Calculated properties

According to PBEsol on HSE06 geometries, Mg on Si's site next to Si on N's site in beta-Si3N4 (P63/m) (charge -2, spin 1/2, on the N site with 3 Si at a mean 1.74 Å, about Cs symmetry, nucleus: Mg with 4 N at 1.89 to 2.29 Å and 1 Si at 2.46 Å, part of the defect, 2.46 Å from the atom with the most spin) has an e²qQ/h for ²⁵Mg of 20.1 MHz and a local spin population from Voronoi analysis of 0.099 electrons.